{"compound": "CoRuNb", "space_group": "Imma", "system": "-2% biaxial strain in the (100) plane", "method": "PBEsol", "DOS near E_F (about ±0.2 eV) [states/eV per atom]": 1.319, "strain energy [meV/atom]": 16.48, "mean in-plane normal stress in the tension-positive convention [GPa]": -9.971}